First-principles data

Task: estimate the r2SCAN result for a single interstitial Ir atom in a-La2Si2O7 (q = +3 e, Fermi level in mid-gap, arithmetic mean over the global-minimum sites of the cells) (remark: not checked against measurements; a learned potential made the glass).
Answer: solution energy (against bulk Ir) 4.67 eV and solution energy (against a free Ir atom) -2.43 eV

Task: estimate the RPBE on rescaled r2SCAN geometries result for one S atom captured by the Al monovacancy in tetragonal TiAl3 (I4/mmm, no. 139) (most favorable of the nonequivalent Al sites, S surrounded by 4 Ti and 8 Al, counting the cost of creating the vacancy, chemical potentials of S from gaseous S2 and of Al from its elemental phase) (remark: not checked against measurements).
Answer: solution energy (without zero-point energy) -0.35 eV and solution energy (with zero-point energy from r2SCAN) -0.33 eV

Task: estimate the PBEsol on r2SCAN geometries result for an extra Mg atom in borophosphosilicate glass with 3 B and 2 P per 14 Si (charge state 0, ground-state site in each structural model, averaged over models) (remark: not checked against measurements; the glass is a bond-switching model).
Answer: solution energy (against bulk Mg) -1.66 eV and solution energy (against a free Mg atom) -3.37 eV

Task: estimate the HSE06 on r2SCAN geometries result for a single interstitial Ru atom in a-TeO2 (q = +1 e, Fermi level in mid-gap, arithmetic mean over the global-minimum sites of the cells) (remark: not checked against measurements; a learned potential made the glass).
Answer: solution energy (against a free Ru atom) -4.73 eV